| Formula | Case | Method | Remark | Result |
|---|---|---|---|---|
| bare W(110) | reaction Mo(NtBu)2(NMe2)2 → Mo(NtBu)2(NMe2)* + NMe2* (Mo(NtBu)2(NMe2)2 = bis(tert-butylimido)bis(dimethylamido)molybdenum) at a full inhibitor layer of acetylacetone (enol) (bound by Hacac → C5H7O2* + ½ H2; 2.7 per nm²), less one molecule per cell,, 1.48 nm² cell, gas at 10 Pa | transition-state theory on rev-vdW-DF2//r2SCAN+rVV10 | not checked against measurements; a product has no bond to the surface, and might desorb; its electronic state is in doubt; with estimated vibrations | log10 of the reverse rate constant in s⁻¹ (250 °C) 6.7 |
| Ru(0001) (clean surface) | reaction MoO2Cl2 → MoOCl2* + O* at a full inhibitor layer of ethanol (bound by EtOH → C2H5O* + ½ H2; 5.7 per nm²), less one molecule per cell,, 1.57 nm² periodic slab, gas held at 10 Pa | transition-state theory on rev-vdW-DF2//r2SCAN+rVV10 | not checked against measurements; from a constrained structure, not a true saddle; its electronic state is in doubt; the inhibitors move aside, over an unknown barrier; the rate leaves out the wait in a deeper state, so may be far too fast; the top may be a constrained point on the way into the layer; with estimated vibrations | log10 of the reverse rate constant in s⁻¹ (400 °C) -0.7; log10 of the reaction probability per collision (400 °C) -1.5 |
| TiN(111) with θ(O) = 1 at the next N sites and θ(H) = 1/3 on top of the O | reaction O-H* + MoO2Cl2 → O-MoO2Cl* + HCl, 0.93 nm² periodic slab, gas held at 10 Pa | transition-state theory on rev-vdW-DF2//r2SCAN+rVV10 | this method missed its lab check on sticking probabilities; the path was followed in a higher electronic state | log10 of the reverse rate constant in s⁻¹ (250 °C) 7.1; log10 of the reaction probability per collision (250 °C) -2.8 |
| bare Cu(111) | reaction HfCp2Cl2 → Hf(C5H5)2Cl* + Cl* (HfCp2Cl2 = dichlorobis(cyclopentadienyl)hafnium) at a full inhibitor layer of butanethiol (bound by BuSH → C4H9S* + ½ H2; 6.1 per nm²), less one molecule per cell,, 1.48 nm² cell, gas at 10 Pa | transition-state theory on rev-vdW-DF2//r2SCAN+rVV10 | not checked against measurements; a product has no bond to the surface, and might desorb; a surface atom is drawn up, over an unknown barrier; an unconfirmed saddle; its electronic state is in doubt; the inhibitors move aside, over an unknown barrier; with estimated vibrations | log10 of the reverse rate constant in s⁻¹ (250 °C) 4.4 |